First-principles data

Ti4CuZn in P4/mmm, (110) surface, 8.2 Å film by r2SCAN meta-GGA → WF 4.17 eV
Ga3ZnLa, (100)-oriented film, about 9 Å thick, with Tl for the outermost Ga by GGA-PBEsol → WF 3.93 eV
GaCuPdCa in R3m, #160, (11-20) surface, 12.8 Å film by r2SCAN+SOC → WF 3.87 eV
Cu2PdSc4Mg in R-3m, #166, (11-20) surface, 9.3 Å film by HSE12s → WF 3.67 eV